compound  symmetry  theory  remark  result
monoclinic As2Cs2Ga2O  C2/m, No. 12  PBEsol+D3  doubtful  orientationally averaged effective hole mass (harmonic average) 0.461 m₀
BeZn3S2Se2  Pm  r2SCAN  -  orientationally averaged effective hole mass (harmonic average) 0.416 m₀
rhombohedral AsCs5CuSb  R3m, No. 160  r²SCAN+D3(BJ)-ATM  -  orientationally averaged effective hole mass (harmonic average) 0.899 m₀; ω_max(Γ) of the simulation cell 261.6 cm⁻¹; mixing enthalpy with respect to R-3m Cs5CuSb2 and R-3m Cs5CuAs2 0.185 meV/atom
RbNa5H6  P-62m  PBEsol  doubtful  orientationally averaged effective hole mass (harmonic average) 1.485 m₀
Cu2MgSiO4  C2/m  BEEF-vdW  doubtful  orientationally averaged effective hole mass (harmonic average) 3.081 m₀
monoclinic Cu2S2SiTe2Zn  C2, No. 5  r²SCAN+D4+SOC  -  orientationally averaged effective hole mass (harmonic average) 0.420 m₀
monoclinic CdI6Pb2  C2/m, No. 12  mBJ  -  orientationally averaged effective hole mass (harmonic average) 0.904 m₀
monoclinic AlGa3P2Sb2  Pm, No. 6  r2SCAN  -  orientationally averaged effective hole mass (harmonic average) 0.194 m₀; mixing enthalpy with respect to Pmc21 Al2PSb and Pmc21 Ga2PSb 4.129 meV/atom
tetragonal Ag2CaS2  I4/mmm, No. 139  WC  -  orientationally averaged effective hole mass (harmonic average) 0.465 m₀
rhombohedral AlGaIn6P8  R3m, No. 160  r2SCAN  -  orientationally averaged effective hole mass (harmonic average) 0.237 m₀
monoclinic CuGaMgSe3  Cm, No. 8  r2SCAN  doubtful  orientationally averaged effective hole mass (harmonic average) 0.811 m₀
rhombohedral AsBi3Se3Te3  R3m, No. 160  optPBE-vdW  -  orientationally averaged effective hole mass (harmonic average) 0.244 m₀
rhombohedral Hg3Mg2STe4  R3m, No. 160  HLE17  doubtful: the gap is so narrow that the bands may be inverted  orientationally averaged effective hole mass (harmonic average) 0.182 m₀
GaAsO4  I41/amd  PBEsol  -  orientationally averaged effective hole mass (harmonic average) 2.150 m₀
trigonal BaBi2Ca2  P-3m1, No. 164  PBEsol  -  orientationally averaged effective hole mass (harmonic average) 0.316 m₀; Voigt–Reuss–Hill shear modulus 16.03 GPa; Young's modulus (Voigt–Reuss–Hill average) 40.67 GPa; elastic stiffness coefficient c11 51.22 GPa; elastic stiffness coefficient c12 23.09 GPa; elastic stiffness coefficient c13 20.98 GPa
tetragonal Ba4O10Si3  I4/mmm, No. 139  r2SCAN  doubtful  orientationally averaged effective hole mass (harmonic average) 1.448 m₀
trigonal Cd3S6Se2Zn5  P3m1, No. 156  r2SCAN  -  orientationally averaged effective hole mass (harmonic average) 0.466 m₀
monoclinic C4CdN4PbS4  C2, No. 5  optB88-vdW  doubtful  orientationally averaged effective hole mass (harmonic average) 5.012 m₀
trigonal CLaN2O2Sc  P3m1, No. 156  WC  doubtful  orientationally averaged effective hole mass (harmonic average) 1.366 m₀
monoclinic Cu4MgMnS8Si2  Pm, No. 6  AM05+U  doubtful  orientationally averaged effective hole mass (harmonic average) 0.723 m₀
trigonal BaCaLi2P2  P-3m1, No. 164  r2SCAN  -  orientationally averaged effective hole mass (harmonic average) 0.277 m₀
orthorhombic Cd4HgS4Te  Imm2, No. 44  TASK  doubtful  orientationally averaged effective hole mass (harmonic average) 0.622 m₀
monoclinic AuKRbSb  P2_1/m, No. 11  HSE06  doubtful  orientationally averaged effective hole mass (harmonic average) 1.561 m₀
orthorhombic HgTe5Zn4  Imm2, No. 44  SG4  -  orientationally averaged effective hole mass (harmonic average) 0.161 m₀